Calculated properties

ωB97X-D3(BJ) predicts that the encounter complex of MoI4 and (CH3)2NNH2 in the gas-phase protolysis yielding Mo(CH3N(CH3)NH)I3 and HI (triplet spin state) has a Mo–I separation for the bond that undergoes scission in the reaction of 2.69 angstrom, a MBO of the Mo–I bond that breaks in the reaction of 0.97, a H–N separation for the bond that undergoes scission in the reaction of 1.02 angstrom, a MBO of the H–N bond that breaks in the reaction of 0.91, a Mo–N distance (bond formed in the reaction) of 2.14 angstrom and a Mo-N Mayer bond order (bond formed by the reaction) of 0.89.